{"compound": "hydroxylated (-111) surface of monoclinic HfO2 (2.3 terminal OH/nm², 2.3 bridging OH/nm², 2.3 H2O/nm²)", "system": "surface O atom (bonded to H and 2 Hf; 0.6 Å below the adsorbate-free surface's top heavy atom) beside the adsorbed product of the step O-H* + Zr(NMe2)4 → O-Zr(NMe2)3* + HNMe2, surface concentration Γ = 0.76 nm⁻²", "method": "r2SCAN on r2SCAN+rVV10 geometries", "remark": "the product may have lower forms", "Bader charge of O (ground state) [e]": -1.31, "Bader charge of O (with the core hole, counting its charge) [e]": -0.84}
{"compound": "O2(ad) → 2 O(ad) on Ir(211) (EtCp precoverage: 1.6 nm⁻²)", "system": "slab area 1.82 × 10⁻¹⁴ cm² per cell", "method": "harmonic transition-state theory on RPBE//rev-vdW-DF2", "remark": "no saddle was found on the path; may be too fast, as any rise to the separated fragments isn't counted", "log10 of the backward rate constant in s⁻¹ (300 °C, per site at unit coverages)": -11.5}
{"compound": "SiH2CH3 adsorbed on Ni-terminated δ-Ni2Si(100) (axes b < a < c) precovered with 2.9 CH2CHCH2 per nm²", "system": "1.05 nm² cell", "method": "optB88-vdW//rev-vdW-DF2", "remark": "the same calculation in rev-vdW-DF2 missed its lab check on clean surfaces; the layer rearranges into a higher form than its reference, and a lower one may exist", "formation energy (against CH4(g), SiH4(g) and H2(g)) [eV]": -0.79, "change in adsorption energy from the clean surface (positive if weaker) [eV]": 0.73}
{"compound": "zinc-blende boron nitride", "system": "nearest-neighbor V_N–Si_B pair, charge -1, spin 1/2, about C1 symmetry, nucleus: B with 4 N at 1.54 to 1.57 Å, 2.48 Å from the atom with the most spin", "method": "HSE06", "remark": "in a test radical the isotropic part was over 25% off the all-electron value", "isotropic ¹¹B hyperfine coupling a [MHz]": 12.3, "axial ¹¹B hyperfine coupling b (A∥ = a + 2b) [MHz]": 1.79}
{"compound": "cubic yttrium sesquioxide", "system": "Ca_Y center, charge 0, spin 1/2, on the Y site with 6 O at a mean 2.28 Å, about C1 symmetry, nucleus: O with 4 Y at 2.22 to 2.37 Å, 2.99 Å from the atom with the most spin", "method": "DD-PBE0 on HSE06 geometries", "remark": "a lower, rearranged state exists", "isotropic ¹⁷O hyperfine coupling a [MHz]": -6.20, "axial ¹⁷O hyperfine coupling b (A∥ = a + 2b) [MHz]": -6.10, "quadrupole coupling eQVzz/h of ¹⁷O [MHz]": 0.96, "net spin on the atom (in its Voronoi cell) [electrons]": 0.033}
{"compound": "a shorted capacitor of wurtzite Al0.67Sc0.33N (0001) between Ti-ended TiN(111) electrodes", "system": "8 cation planes thick, ordered alloy with zigzag chains of the rarer cation, rock-salt TiN strained to fit the film, single domain, with Al in place of the metal of the electrode's first plane at its top interface, polarized away from the top interface", "method": "RPBE on r2SCAN+rVV10 geometries", "remark": "not checked against measurements; the electrode is strained by up to 5.6%; an interface reacted", "out-of-plane electric field in the film (negative if it opposes the polarization) [MV/cm]": 6.2}
{"compound": "a-SnO2", "system": "reaction Sn-O + H2 → Sn-H + H-O of one molecule with one Sn-O bond, one bond selected for low TS and product energies, r = 1.93 Å, CN(attacked Sn) = 5 O, CN(leaving O) = 2 Sn, angle at the leaving atom 128°", "method": "r2SCAN+rVV10", "remark": "barely checked against measurements; a learned potential made the glass; probably about 0.2 eV too low, to judge by coupled cluster on molecules; the search is unsure in glasses with a metal; reducing the cations instead may be far more favourable; the attacked bond doesn't fully break", "transition-state energy (relative to the free gas and the empty glass) [eV]": 0.57, "activation barrier (from the molecule's lowest state beside the bond) [eV]": 0.22}
{"compound": "amorphous Ga-Zn-O with Ga:Zn = 5:1", "system": "Ga atom (bonded to 4 O at 1.80 to 1.90 Å), quenched structure 6, no defects", "method": "HSE06 on r2SCAN geometries", "remark": "such values missed their lab check; a learned potential made the glass; the sign means little, as η is near 1", "quadrupole coupling C_Q of ⁷¹Ga [MHz]": -12.1}
{"compound": "Bi_Nb substitutional defect in amorphous Ni60Nb40", "system": "unweighted average over sites", "method": "RPBE on r2SCAN geometries", "remark": "the same calculation in r2SCAN missed its lab check; a learned potential made the glass; only 1 site gave a value; sites were chosen for an easy hop of the host's atom", "activation energy of the vacancy hop relative to Nb's own (barrier difference less binding) [eV]": -0.55}
{"compound": "T-phase (P42/nmc) Hf0.5Zr0.5O2 (101) film with 8 layers of metal ions and vacuum on both sides", "system": "hkl for a 3.6 × 3.6 × 5.2 Å cell, Hf/Zr planes alternating, 4 × (O → 2 F) per face per 45 Å²", "method": "r2SCAN+rVV10", "remark": "not checked against measurements; it may have no barrier to the lower form; only metastable; the k-mesh can miss a band edge", "electron affinity (from the bulk band edge, face with the higher vacuum level) [eV]": 3.51, "electron affinity (from the bulk band edge, face with the lower vacuum level) [eV]": 3.41}
{"compound": "rutile GeO2 (P42/mnm) with Mo on 4.17% of the Ge sites (1.5×10²¹ cm⁻³)", "system": "periodic array of neutral dopants, at the undoped r2SCAN lattice, no spin-orbit coupling", "method": "TASK on r2SCAN geometries", "remark": "not checked against measurements", "shift of the valence band edge on doping (aligned at the host's cores) [eV]": -0.024, "spectral weight kept by the valence band edge [%]": 99, "share of the valence band edge on Mo [%]": 0.1, "spin splitting of the valence band edge (minority minus majority) [eV]": 0.003, "shift of the conduction band edge on doping (aligned at the host's cores) [eV]": 0.184, "spectral weight kept by the conduction band edge [%]": 94}
{"compound": "tetragonal strontium titanium trioxide", "space_group": "No. 140", "system": "Au_Ti center, charge -2, spin 1/2, about C1 symmetry, nucleus: Ti with 6 O at 1.84 to 2.07 Å, 3.87 Å from the atom with the most spin", "method": "r2SCAN on HSE06 geometries", "remark": "hardly checked against measurements for such a metal; this charge is never the stable one; some of the distortion may be the host's own; in a test radical the isotropic part was over 25% off the all-electron value", "isotropic ⁴⁷Ti hyperfine coupling a [MHz]": -7.45, "axial ⁴⁷Ti hyperfine coupling b (A∥ = a + 2b) [MHz]": -1.36}
{"compound": "Pca2₁ ZrO2 with Ga on 3.12% and V on 3.12% of the cation sites", "system": "zero pressure, single Zr30GaVO64 SQS realization, uniform (no nucleation or domain walls) switching via Pbcm with through-plane O displacement past the cations", "method": "PBEsol", "remark": "not checked against measurements", "switching barrier [meV per formula unit]": 127.8, "energy of the reversed state relative to the start, with the dopants left in place [meV per formula unit]": -0.4, "spontaneous polarization (half the charge switched along c) [μC/cm²]": 73.3}
{"compound": "hydroxylated anatase TiO2(001) slab with 4.7 terminally bound OH per nm² of surface", "system": "N atom (bonded to 2 H and C, and to Ti of the surface) of intact adsorbed aniline, surface concentration Γ = 0.78 nm⁻²", "method": "r2SCAN ΔSCF on r2SCAN+rVV10 geometries", "remark": "not checked against measurements; the real surface's full reconstruction is left out", "core-level N 1s binding-energy shift (relative to N bonded to 2 H and C in gaseous aniline) [eV]": 0.37, "initial-state part of the N 1s shift (relative to N bonded to 2 H and C in gaseous aniline) [eV]": 1.91, "final-state (screening) part of the N 1s shift (relative to N bonded to 2 H and C in gaseous aniline) [eV]": -1.54}
{"compound": "β-Si3N4(10-10) with a mixed termination of 4.5 NH2 nm⁻² and 4.5 NH nm⁻²", "system": "etch step (*N)2SiF2 + HCl(g) → (*N)SiClF2 + *NH (HCl breaking the Si-N back bond; once the site has reacted with 1 HF), simulation box with 1.32 nm² in-plane area", "method": "r2SCAN+rVV10", "remark": "not checked against measurements", "reaction energy (from the separated reactants to the product) [eV]": -0.43}
{"compound": "a single Fe adatom at a close-packed step of Ta(110)", "method": "transition-state theory on RPBE with PBEsol's prefactor", "remark": "the same calculation in r2SCAN+rVV10 missed its lab check on barriers; the prefactor is assumed, and may be tenfold off", "rate per path of descending the step by exchange (25 °C) [s⁻¹]": 230, "rate per path of descending the step by exchange (100 °C) [s⁻¹]": 24000, "rate per path of descending the step by exchange (250 °C) [s⁻¹]": 4.9e+06, "rate per path of descending the step by exchange (400 °C) [s⁻¹]": 9.2e+07}
{"compound": "the gas-phase protolysis Ta(CH3)Cl4 + HCl → TaCl5 + CH4", "method": "CCSD(T)//ωB97X-D3(BJ)", "remark": "the same calculation in ωB97M-V missed its lab check on transition metals' reaction enthalpies", "reaction enthalpy at 298 K [kJ/mol]": -128.1}
{"compound": "H elimination from adsorbed SiH3 to adsorbed SiH2 on Si-terminated IrSi(011) (lattice axes b < a < c) carrying 15.3 preadsorbed Si/nm²", "system": "slab area 1.57 × 10⁻¹⁴ cm² per cell", "method": "optB88-vdW//rev-vdW-DF2", "remark": "the same calculation in rev-vdW-DF2 missed its lab check on clean surfaces' barriers; the layer is metastable; the clean surface's value is doubtful", "energy of the transition state less that on the clean surface, both relative to the gas [eV]": 0.69}
{"compound": "interstitial B at the Σ5 (310)[001] symmetric tilt grain boundary in fcc Cu", "system": "0.20 nm² of boundary per B atom, tensile test along the boundary normal at T = 0 K, in-plane lattice constants held fixed, 40-site bicrystal, shortest in-plane dimension 3.6 Å, boundary separation 12 Å", "method": "PBEsol", "remark": "not checked against measurements; too small to tell from the scatter between runs", "change in the ideal tensile strength from the clean boundary's [%]": 8.6}
{"compound": "Al2O3 on cation-terminated In0.5Ga0.5As(001)", "system": "O atom (bonded to 2 Al at 1.71 to 2.11 Å and 1 Ga at 1.88 Å; 1.4 Å from the defect's centre; 0.8 Å into the amorphous Al2O3 from the interface) at an O vacancy (charge 0; at the interface) in a stack", "method": "HSE06 ΔSCF", "remark": "atoms' shifts narrowly missed their lab check; one small model of the interface; the alloy is an ordered stand-in; includes a wider rearrangement of the stack; its carriers may lie in a trap of the stack's own; atoms move off their sites", "core-level O 1s binding-energy shift (relative to the same atom without the defect) [eV]": 0.11}
{"compound": "4H-carborundum", "space_group": "No. 186", "system": "nearest-neighbor S_C–Ge_Si pair, on the C h site and the Si h site, net spin polarization 0 μB in the +2 charge state and 1 μB in the +1 charge state", "method": "HISS", "remark": "the pair isn't bound at some charges; from an extrapolated curve; such values missed their lab check", "relaxation energy (charge +1, from the geometry of charge +2) [eV]": 0.53, "Huang Rhys factor (charge +1, from the geometry of charge +2)": 11}
{"compound": "LaF3(0001)", "system": "ligand transfer F* + SiBr(CH3)3 → Br* + SiF(CH3)3, which hands Br to a top La atom (originally bonded to 9 F), periodic surface cell, 1.33 nm² in area", "method": "rev-vdW-DF2//r2SCAN+rVV10", "remark": "not checked against measurements", "adsorption energy before reaction (negative if bound) [eV]": -0.49, "reaction energy (from the separated reactants to the separated products) [eV]": -0.54, "reaction energy (from the separated reactants to the adsorbed products, before desorption) [eV]": -0.12}
{"compound": "amorphous Ga2O3", "system": "Ga atom (bonded to 4 O; 3.39 Å from the defect) at interstitial H (charge +1; as a hydroxyl; nearest metals Ga at 2.4 Å, Ga at 2.7 Å, Ga at 3.1 Å, Ga at 3.3 Å and Ga at 3.3 Å)", "method": "HSE06 on r2SCAN geometries", "remark": "such values missed their lab check; a learned potential made the glass", "quadrupole coupling C_Q of ⁷¹Ga [MHz]": 18.3}
{"compound": "Lu2Ni2Al intermetallic", "space_group": "No. 71", "system": "J ∥ [100] on (011), single crystal, Fuchs-Sondheimer-type diffuse surfaces with p = 0", "method": "r2SCAN + a Boltzmann size-effect model", "remark": "not checked against measurements; its bulk resistivity comes from a calculation that missed its lab check", "thin-film resistivity at 295 K (5 nm thick) [μΩ cm]": 15.4, "thin-film resistivity at 295 K (10 nm thick) [μΩ cm]": 13.0, "thin-film resistivity at 295 K (20 nm thick) [μΩ cm]": 11.7}
{"compound": "amorphous In-Zn-O with In:Zn = 5:1", "system": "O atom (bonded to 3 In; 3.09 Å from the defect) at interstitial H (charge -1; as a hydroxyl; nearest metals In at 2.5 Å, In at 2.5 Å, In at 2.6 Å, In at 2.9 Å and In at 2.9 Å)", "method": "r2SCAN", "remark": "not checked against measurements; a learned potential made the glass; the structure isn't a minimum in HSE06; it may ionize in a larger cell; metals trap two of the electrons, and in HSE06 such forms are almost never as stable as charge +1; includes a lasting rearrangement of the glass; without the cell's charged background, about 0.2 eV higher per unit of positive charge; with the core hole its sign may differ", "initial-state O 1s binding-energy shift (relative to its element's mean in the defect-free film) [eV]": -0.04, "initial-state O 1s binding-energy shift (relative to the same atom without the defect) [eV]": 0.06}
{"compound": "Ga7AlAs8", "space_group": "F-43m", "system": "Cr on Al's site, an ordered alloy", "method": "r2SCAN with HSE06 band edges", "remark": "this method missed its lab check on levels", "zero phonon line (hole capture at charge -1) [eV]": 0.88, "relaxation energy (hole capture at charge -1) [eV]": 0.10, "emission width at 300 K (hole capture at charge -1) [eV]": 0.17}
{"compound": "otherwise bare InP(110)", "system": "reaction SiH3* → SiH2* + H* (decomposition of an adsorbed fragment; the group's H moves to a surface P atom that is three or more bonds from its site, and its Si atom bonds to a surface In atom that is two bonds from its site) at two bonded surface atoms (In-SiH3 and P-H), slab model with a 1.47 nm² lateral cell", "method": "rev-vdW-DF2//r2SCAN+rVV10", "remark": "r2SCAN+rVV10 missed its lab check on barriers", "activation barrier [eV]": 1.30, "reverse barrier [eV]": 0.73}
{"compound": "an O vacancy in amorphous Ga-Zn oxide (Ga:Zn = 1:2)", "system": "156-atom sample no. 7", "method": "HISS + transition-state theory with r2SCAN prefactors", "remark": "a learned potential made the glass; not checked against measurements; corrected for the glass's own relaxation", "log10 of the defect's diffusivity in cm²/s (at 100 °C, Fermi level at the conduction band minimum, with trapping at charge 0)": -31.5}
{"compound": "gaseous Ti(NMe2)3(SMe)", "system": "name: tris(dimethylamido)(methanethiolato)titanium", "method": "binary-encounter-Bethe (BEB) theory on G0W0 levels//ωB97X-D3(BJ)", "remark": "not checked against measurements", "total electron-impact ionization cross section at 8 eV [Å²]": 0.0253, "total electron-impact ionization cross section at 10 eV [Å²]": 1.45, "total electron-impact ionization cross section at 12 eV [Å²]": 3.46, "total electron-impact ionization cross section at 15 eV [Å²]": 7.43, "total electron-impact ionization cross section at 20 eV [Å²]": 15.9, "total electron-impact ionization cross section at 30 eV [Å²]": 27.7}
{"compound": "bilayer of GaSe-type GaInS2 (S-Ga-In-S from the bottom) on GaSe in AbbA BaaB stacking", "system": "stacking order: bottom → top, anions: uppercase, in-plane lattices: strained to match", "method": "rev-vdW-DF2 with spin-orbit coupling", "remark": "not checked against measurements", "valence band maximum relative to the vacuum above (at 0.14 of the way from Γ to K) [eV]": -6.174, "share of the valence band maximum on layer 1 from the bottom [%]": 70, "share of the valence band maximum on layer 2 from the bottom [%]": 30, "conduction band minimum relative to the vacuum above (at Γ) [eV]": -4.946, "share of the conduction band minimum on layer 1 from the bottom [%]": 15, "share of the conduction band minimum on layer 2 from the bottom [%]": 85}
{"compound": "initially bare diamond(100), with symmetric dimers (2×1), after adsorbing 7.9 Cl per nm²", "system": "1.01 nm² cell", "method": "r2SCAN+rVV10", "remark": "r2SCAN+rVV10's magnetism here may be an artefact; this method missed its lab check on level shifts", "shift of the vacuum level from the unmodified surface (against the potential deep in the slab) [eV]": 0.18}
{"compound": "amorphous In-Zn oxide (In:Zn = 1:1)", "system": "O atom (bonded to 2 In and 2 Zn; 2.51 Å from the defect) at an O vacancy with one H 2.0 Å away (charge -1; as H on metal; the missing O was bonded to 1 In and 3 Zn; the metals nearest to the vacant site are In at 1.6 Å, Zn at 1.9 Å, Zn at 2.1 Å, Zn at 2.6 Å and Zn at 3.3 Å)", "method": "r2SCAN", "remark": "such values missed their lab check; a learned potential made the glass; it may ionize in a larger cell; metals trap two of the electrons, and in HSE06 such forms are almost never as stable as charge +1", "quadrupole coupling C_Q of ¹⁷O [MHz]": -3.26, "field-gradient asymmetry η": 0.42}